[harmonic transition-state theory on optB88-vdW//rev-vdW-DF2] the reaction O2* → 2 O* on Ru(10-15) precovered with 2.4 Me-amd per nm², 1.69 nm² cell, Me-amd: N,N'-dimethylacetamidinate (remark: the same calculation in rev-vdW-DF2 missed its lab check on clean surfaces' barriers; an adsorbed state may be short-lived; it may split as it lands): log10(kf/s⁻¹) at 200 °C = 13.0, log10(kf/s⁻¹) at 300 °C = 13.1, log10(kf/s⁻¹) at 400 °C = 13.1
[r²SCAN+rVV10] one O2 molecule on free-standing graphene with a six-atom hole (one ring), dissociated and chemisorbed (remark: one such state, which may not be the lowest): center-of-mass distance from the midplane of the sheet = 0.00 Å, radial distance of the mass center from the surface normal through the defect center = 0.82 Å, Bader charge of the molecule's atoms together = -1.96 e, shortest O(molecule)–C(sheet) distance = 1.44 Å, O-O distance between the molecule's formerly bonded atoms = 2.989 Å, maximum atomic displacement in the sheet = 0.32 Å
[ωB97X-D3(BJ)] gaseous MnCp(CO)(SMe2)⁺, sextet, cation of: carbonyl(cyclopentadienyl)(dimethyl sulfide)manganese (remark: a ground state's spin is unsure): ZPE correction = 4.595 eV
[RPBE on r²SCAN geometries] Hf on W's site in amorphous W50Si20N30, mean over sites (remark: not checked against measurements; a learned potential made the glass; some hops differ from the host atom's; only 2 sites gave a value; sites were chosen for an easy hop of the host's atom): binding energy to a neighboring W vacancy (positive = attractive) = 0.21 eV, Ea(vacancy hop) − Ea(W self-hop), from barrier difference minus vacancy binding = -0.73 eV
[B3LYP-D4/C-PCM with no outer waters] dication [Sn(C3H4N2)2(H2O)3]²⁺ in water, roughly square pyramidal, singlet, ligand bound by 2 ring N, protonated at ring N ×2; ligand, in any protonation state: pyrazole: r(O–H) for the most positive H = 0.973 Å, zero-point energy = 572.7 kJ/mol, Sn coordination number = 5
[HSE] HZO (#7), Ta–H complex (Ta_Hf–H_i), total magnetization (μB): 1 for q = -1, 0 for q = -2, metastable minimum for q = -2 (remark: a lower electronic state was found; such barriers missed their lab check, and real ones can be far lower): Eb,n (classical, CC diagram, q = -1 before capture) = 0.12 eV, Marcus-theory energy barrier to electron capture, initial charge -1 = 0.11 eV
[r²SCAN+rVV10] a 6-atom Mo cluster on bare hexagonal La2O3(0001), lowest heaped or upright form: d_min(Mo-Mo) in the cluster = 2.26 Å, distance to the nearest surface O atom = 2.04 Å, cluster net charge from Bader analysis = 0.33 e, net spin magnetisation of the cluster by Hirshfeld partitioning = 0.0 μ_B, adhesion energy relative to the free cluster frozen in its supported geometry (positive = bound) = 6.43 eV
[r²SCAN+rVV10//rev-vdW-DF2] CH2 adsorbed on Ir(111) already carrying 2.9 CH2CHCH2 adsorbates per square nanometre, supercell area of 1.03 nm² (remark: the same calculation in rev-vdW-DF2 missed its lab check on clean surfaces): formation energy with CH4(g) and H2(g) as reference states = 0.67 eV
[RPBE] RuSi (Pm-3m), in uniaxial strain normal to (111), lateral lattice held (remark: past the first instability in r2SCAN): tensile Cauchy stress σ at a strain of 45% = 30.5 GPa, tensile Cauchy stress σ at a strain of 48% = 30.5 GPa, tensile Cauchy stress σ at a strain of 51% = 30.5 GPa, tensile Cauchy stress σ at a strain of 54% = 30.5 GPa, tensile Cauchy stress σ at a strain of 57% = 30.4 GPa, tensile Cauchy stress σ at a strain of 60% = 30.3 GPa
[PBEsol on HSE06 geometries] beta-Ga2O3 (C2/m), C on O's site next to Ge on Ga's site, charge 0, spin 1/2, on the Ga site with 4 O at a mean 1.84 Å and the O site with 3 Ga at a mean 1.87 Å, about C1 symmetry: combined contribution of all carbon atoms to the net spin magnetisation = 0.76 electrons, combined contribution of all gallium atoms to the net spin magnetisation = 0.01 electrons, combined contribution of all germanium atoms to the net spin magnetisation = 0.02 electrons, combined contribution of all oxygen atoms to the net spin magnetisation = 0.20 electrons
[GGA-PBEsol] α-cristobalite SiO2(101) with 4.9 single silanols per nm², band of the Si-O stretch of OH bonded to Ru and Si (one mode per cell) at the reacting site after the step O-Ru(C5H5)* + H2O → O-Ru(OH)* + CpH (earlier: RuCp2 binds at O-H and loses Cp as CpH), 1.6 nm² cell (remark: such values missed their lab check in r2SCAN+rVV10; the product may have lower forms): ω_harm = 823 cm⁻¹
[r²SCAN] Ti2AlC (#194), Cd diffusing by the vacancy mechanism, Al-site substitutional–vacancy pair, vacancy also on the Al site (remark: this method missed its lab check; diffusion in real samples may be far faster): equilibrium-vacancy diffusion activation energy with μ_Al set to bulk Al = 3.78 eV
[r²SCAN+rVV10 on rev-vdW-DF2 geometries] hydroxylated wurtzite ZnO(0001), with 5.6 bridging OH per nm², ordered monolayer of the aminosilane C10H17NSi (O-H* + R-SiMe2(NMe2) → O-SiMe2R* + HNMe2, R = phenyl), molecules packed at 2.77 per nm², 2 to a cell (remark: this kind of calculation missed its lab check; the polar slab has an unscreened field; such changes were mostly too negative; includes a rearrangement of the surface): coating-induced work function change Δφ from the vacuum level shift under flat-band conditions = 1.26 eV
[r²SCAN on HSE06 geometries] rutile stannic oxide (#136), Zn–vacancy complex (Zn_Sn–V_O), charge +1, spin 1/2, about Cs symmetry, nucleus: Sn with 6 O at 2.04 to 2.08 Å, 4.77 Å from the atom with the most spin, mean of 2 alike (remark: the isotropic part lacks core polarization): a_iso(¹¹⁹Sn) = 26.9 MHz, axial component b of the tin-119 hyperfine tensor (A∥ = A_iso + 2b) = -1.24 MHz
[ωB97M-V/C-PCM//B3LYP-D4] the aqueous cleavage of the Ge-Si bond of Ge(OH)3-SiH3 (a cluster model of SiGe) by OH⁻ with N(CH3)4⁺, 3 further explicit waters, etchant at 1 mol/L, its parts already together, associative path (remark: this method missed its lab check; ωB97M-V's barriers for Ge and SiGe are far above those from measured etch rates): Gibbs energy of activation at 25 °C taken as the largest increase from the reactants or any preceding minimum = 80.9 kJ/mol, log10(k_Eyring/s⁻¹) per bond at 25 °C with 1 mol/L pre-associated etchant = -1.4
[LAK on r²SCAN geometries] a-InGaZnO (In:Ga:Zn = 3:1:1), O atom (bonded to 2 In and 2 Zn at 1.99 to 2.18 Å), sample 6, generated by quenching, no defect introduced (remark: such values missed their lab check; a learned potential made the glass): electric quadrupole coupling constant C_Q of the O-17 nucleus = -1.77 MHz